First-principles data

## YIrH5 in Immm
r²SCAN results
absorption of a small sphere in water (400 to 700 nm): 17 μm²/μm³
absorption of a small sphere in water (700 to 1350 nm): 2.0 μm²/μm³

## ordered CsNa0.5Li0.5Te in Ibam
HSE06 results
calculated band gap: 3.02 eV

## Mg2Pt3Al5 in Cmc21
r²SCAN results
permittivity at 633 nm (ε1): -9.6
permittivity at 633 nm (ε2): 18

## cesium sodium hexacyanoferrate(III) in P21/c
r²SCAN results
quadrupole coupling size (Na): 0.554 MHz
highest NQR line (Na): 0.306 MHz
field gradient Vzz (Fe): 12.0 ×10²¹ V/m²
field gradient's asymmetry (Fe): 0.08

## Ni2PdPt3 in P4/mmm
r²SCAN results
net magnetic moment: 0.57 μB per atom

## Lu3Al2 in P42/mnm
r²SCAN results
states at the Fermi level: 0.59 per eV per atom

## SOBr2 in Pca21
HSE06 results
calculated band gap: 3.62 eV

## Sr2CaGeN in P4/mmm
r2SCAN+rVV10 results
resistivity times mean free path along worst axis: 42.4 ×10⁻¹⁶ Ω m²
spin polarisation of current: -3 %

## RuIr3Ga4 in Pmmm
r²SCAN results
resistivity times mean free path along worst axis: 17.5 ×10⁻¹⁶ Ω m²

## KCdNpCl6 in P-31c
r2SCAN+rVV10 results
distance to the next valence band of its spin: 0.00 eV
distance to the valence top of the other spin: 2.79 eV

## Zr2Ni3Al in P63/mmc
r²SCAN results
formation energy: -0.52 eV per atom

## YGaTe2 in R-3m
r2SCAN+rVV10 results
states at the Fermi level per eV per atom of its element (Y 4d): 0.042
states at the Fermi level per eV per atom of its element (Ga 4s): 0.001
states at the Fermi level per eV per atom of its element (Ga 4p): 0.00
states at the Fermi level per eV per atom of its element (Te 5s): 0.00
states at the Fermi level per eV per atom of its element (Te 5p): 0.003